Cs₅F₄Cl (C2/m, No. 12); EV93 (remark: doubtful); m_h* (harmonic average over directions) 2.520 m_0
Ca₄MoW₂SeO₁₆ (P2, No. 3); DFT-PBEsol; m_h* (harmonic average over directions) 2.396 m_0; excess enthalpy over a mechanical mixture of P2/c Ca₂MoWO₈ and P2/c Ca₂WSeO₈ -1.006 meV/atom
Rb₂NaMnO₄(010) surface (P2₁/m, No. 11), 14.9-Å-thick slab; hybrid DFT (HSE06); theoretical band gap 3.24 eV
ordered Hg₀.₈₇₅Zn₀.₁₂₅Te (Pm, No. 6), substitutional As on the Te site (AsTe) (site 4 of 8), 1 in every 16 substituted; DFT (r2SCAN); a 7.914 angstrom; lattice parameter b 4.574 angstrom; c lattice constant 15.26 angstrom; doped-site bond distance d_avg, averaged over the 4 nearest neighbours 2.577 angstrom; change in cell volume per atom -1.707 %
CsNaSb(100) surface (I4/mmm, No. 139), 5.5-Å-thick slab; hybrid DFT (HSE06); theoretical band gap 0.18 eV
SrPSe₃(100) surface (P2₁/c, No. 14), 11.5-Å-thick slab; hybrid DFT (HSE06); theoretical band gap 2.97 eV
Rb2AgBiCl6 (I4/m), (100) surface, 3.7 Å film; r2SCAN+D3(BJ)-ATM; surface energy σ 0.34 J/m²
AgCd₂AlSe₄(100) surface (I4̄2m, No. 121), 15.0-Å-thick slab; SCAN+rVV10; ionization potential 6.16 eV
In₂Ga₂BAs₅ (I4̄m2, No. 119), substitutional C on the B site (CB), 1 in every 5 substituted; DFT (r2SCAN) (remark: doubtful); substitution energy 2.88 eV
SnGeSSe₃ (C2/m, No. 12), neutral Se vacancy defect (VSe) (site 3 of 3), 24-site supercell; vdW-DF3-opt1; theoretical energy of the lowest unoccupied state relative to the highest occupied state 0.000 eV
HfZr₂TiN₄(112̄0) surface (P6̄m2, No. 187), 4.6-Å-thick slab; DFT-PBEsol; electronic density of states near the Fermi level (within about 0.2 eV) 0.663 states/eV per atom
Pt₄Au (C2/m, No. 12); WC; V/N 15.6 Å^3/atom
Pd₆BBi₂ (Fm3̄m, No. 225); DFT-PBEsol; lowest zone-centre optic mode frequency (negative when imaginary) 55.14 1/cm
CuPN2 (I-42d), Co substituting for P, 1 in 8; hybrid DFT (HSE06); theoretical largest gap near E_F 2.170 eV; theoretical energy of the lowest unoccupied state relative to the highest occupied state 0.956 eV
In₂Al₂BAs₅ (R3m, No. 160), substitutional Ge on the In site (GeIn) (site 2 of 2), 1 in every 8 substituted; mBEEF (remark: doubtful: it includes the strain energy of another functional's geometry); substitution energy 0.88 eV
SrScAs (I4/mmm, No. 139); DFT (r2SCAN); V/N 26.2 Å^3/atom
MgWPd₆ (P4/mmm, No. 123); r2SCAN+D3(BJ); electronic density of states near the Fermi level (within about 0.4 eV) 0.398 states/eV per atom
KLaTi₂O₆ (C2/m, No. 12), substitutional F on the O site (FO) (4-fold site), 1 in every 18 substituted; PBEsol+DMFT; largest screened d-shell local moment in the paramagnetic phase 0.876 Bohr magnetons; largest instantaneous d-shell moment m_inst 1.416 Bohr magnetons
TiCuAl(112̄0) surface (P6̄m2, No. 187), 10.5-Å-thick slab; DFT (r2SCAN); E_vac − E_F 4.45 eV
TiP4 (Cmmm); vdW-DF-cx; electronic density of states near the Fermi level (within about 0.4 eV) 0.444 states/eV per atom
In5Ga2As7 (I-4m2), neutral Ga-on-In antisite (site 1 of 3), 28-atom cell, from the pure elements; r2SCAN+D4 (remark: doubtful: it includes the strain energy of another functional's geometry); formation energy -0.02 eV
Hf₂TiNbN₄(100) surface (I4̄m2, No. 119), 11.0-Å-thick slab; DFT-PBEsol; surface energy σ 1.52 J/m²
TiN3Cl3 (P-1), I substituting for Cl (site 2 of 3), 1 in 12; rVV10; substitution energy 0.97 eV
Cr3Si-type Ta₃Pt; DFT-PBEsol; shear modulus (VRH average) 101.3 GPa; polycrystalline Young's modulus (Hill) 266.9 GPa; elastic stiffness constant C11 461.1 GPa; elastic stiffness constant C12 135.6 GPa; elastic stiffness constant C44 72.99 GPa; polycrystalline Poisson's ratio ν (Hill average) 0.318
TiCoSi (P31m); r2SCAN+SOC; electronic density of states near the Fermi level (within about 0.4 eV) 0.627 states/eV per atom
CaLa₂Ni₂(100) surface (Cmmm, No. 65), 6.2-Å-thick slab; N12; E_vac − E_F 2.58 eV
RbCrCl3 (C2/c); GAM (remark: not the ground state); largest atomic spin magnetic moment 3.793 Bohr magnetons
SrIn2SnO6 (R-3), (11-20) surface, 5.5 Å film; hybrid DFT (HSE06); surface energy σ 0.95 J/m²
Ti2Co (I4/mmm), (001) surface, 9.5 Å film; hybrid DFT (HSE06) (remark: doubtful); E_vac − E_F 3.98 eV
YZn6Ga2 (P4/mmm), Ca substituting for Y, 1 in 4; DFT-PBEsol; electronic density of states near the Fermi level (within about 0.4 eV) 0.245 states/eV per atom
In₃P₂Sb (Cm, No. 8), substitutional Sn on the In site (SnIn) (site 1 of 6), 1 in every 18 substituted; hybrid DFT (HSE06); theoretical energy of the lowest unoccupied state relative to the highest occupied state 0.000 eV
Hf₄SnS₇Se₃ (P3m1, No. 156), substitutional Zr on the Hf site (ZrHf) (site 3 of 4), 1 in every 12 substituted; MACE-MPA-0+D3(BJ) (machine-learned potential); substitution energy 0.19 eV